Calculated properties

| Compound | System | Method | Remark | C_Q (e²qQ/h) of ¹⁷O [MHz] |
|---|---|---|---|---|
| non-crystalline InGaZnO<sub>4</sub> | O atom (bonded to 1 Ga and 2 Zn; to 2 In and 1 Zn without the defect; 1.78 Å from the defect) at interstitial H (charge -1; as a hydroxyl; nearest metals Zn at 2.2 Å, Ga at 2.4 Å, Ga at 2.6 Å, In at 2.7 Å and Ga at 3.1 Å) | HSE06 on r2SCAN geometries | such values missed their lab check; a learned potential made the glass; the structure isn't a minimum in HSE06; metals trap two of the electrons, and in HSE06 such forms are almost never as stable as charge +1; includes a lasting rearrangement of the glass; the sign means little, as η is near 1 | -3.05 |